| compound | system | functional | remark | thermochemical threshold Eth(0 K) [eV] |
|---|---|---|---|---|
| reaction FeH(CO)2(g) + e⁻ → Fe(CO)2(g) + H⁻(g) | - | r2SCAN-D4//ωB97X-D3(BJ) | not checked against measurements; the double hybrid and the other functionals disagree; a ground state's spin is unsure | 1.85 |
| gas-phase dissociative ionization e⁻ + Mn(EtCp) → Mn + EtCp⁺ + 2 e⁻ | - | ωB97M-V//ωB97X-D3(BJ) | not checked against measurements; unsure, as CCSD(T) disagrees; a ground state's spin is unsure | 10.01 |
| gas-phase dissociative ionization e⁻ + tBuNHNH2 → (CH3)3CNNH2⁺ + H + 2 e⁻ | parent molecule: tert-butylhydrazine | PBE0-D3(BJ)//ωB97X-D3(BJ) | - | 9.80 |
| the gas-phase dissociative ionization e⁻ + La(OMe)2 → La(OMe) + OCH3⁺ (rearranged) + 2 e⁻ | - | r2SCAN-D4//ωB97X-D3(BJ) | not checked against measurements | 11.94 |